Calculated properties

Formula	Space group	Theory	Result
Au3Bi	No. 194	r2SCAN	reflectance at 450 nm 59 %; reflectance at 550 nm 63 %; reflectance at 633 nm 69 %; reflectance at 650 nm 68 %
RbNbBr3Cl3	No. 160	r2SCAN+rVV10	Bader partial charge averaged over Rb sites 0.88 e; Bader partial charge averaged over Nb sites 2.33 e; Bader partial charge averaged over Br sites -0.50 e; Bader partial charge averaged over Cl sites -0.57 e
Ba3Nb2O5S2	No. 139	r2SCAN	spectral position of the reflectivity minimum 650 nm; reflectance at the dip minimum 3 %
oP10-CrB4	-	r2SCAN	D(EF) 0.072 per eV per atom
Ti6VAl3	No. 11	r2SCAN	Ti 3d projected DOS at the Fermi level (states/eV per Ti atom) 0.88; V 3d projected DOS at the Fermi level (states/eV per V atom) 0.50; Al 3p projected DOS at the Fermi level (states/eV per Al atom) 0.20
Sc3Zr3CuTe2	No. 189	r2SCAN	Sc 3d projected DOS at the Fermi level (states/eV per Sc atom) 0.95; Zr 4d projected DOS at the Fermi level (states/eV per Zr atom) 1.34; Cu 3d projected DOS at the Fermi level (states/eV per Cu atom) 0.39; Te 5s projected DOS at the Fermi level (states/eV per Te atom) 0.008; Te 5p projected DOS at the Fermi level (states/eV per Te atom) 0.083
NbWS4	No. 6	r2SCAN+rVV10	average Bader volume of Nb 12.1 Å^3; average Bader volume of W 13.3 Å^3; average Bader volume of S 21.7 Å^3
LaPdSbO6	No. 163	r2SCAN+SOC	valence-band spin splitting Δv 0.00 meV; coefficient α of the SOC-induced valence-band spin splitting 0.00 eV Å; spin splitting ΔCB 0.00 meV; spin-splitting coefficient α for conduction electrons 0.00 eV Å
K6O2S	No. 12	r2SCAN+rVV10	electron effective mass at 2° from the a axis 0.44 m0; electron mass parallel to the b-axis 0.46 m0; me* at 2° from the ab-plane normal 0.49 m0
Ta6CrRh	No. 139	r2SCAN	enthalpy of formation -0.13 eV per atom
YIrGa3	Pm-3m	r2SCAN	second-order elastic constant C11 196 GPa; second-order elastic constant C12 94.0 GPa; second-order elastic constant C44 71.6 GPa
Ti4C2ON	No. 166	r2SCAN	D(EF) 0.42 per eV per atom
AcCoRuO6	No. 149	r2SCAN+U	abs(m_spin) on Ru (SOC) 1.14 μ_B; net spin moment with SOC 1.99 μB per formula unit
RaPdO3	P63/mmc	r2SCAN	enthalpy of formation -1.60 eV per atom
LaScGe2	No. 62	r2SCAN	Ge 4s PDOS per atom integrated over occupied states 1.4; occupied Ge 4s band center relative to the Fermi level -8.78 eV; Ge 4p PDOS per atom integrated over occupied states 2.9; occupied Ge 4p band center relative to the Fermi level -2.78 eV
Gd(CO3)F	No. 189	r2SCAN	n-type DOS effective mass 42 m0; CB effective density of states at room temperature 6.9e+21 per cm³; energy offset of the next same-spin conduction band 0.00 eV; energy distance to the bottom of the conduction band of opposite spin 1.30 eV; hole effective mass mh* 2.6 m0; density of states effective mass of holes 6.7 m0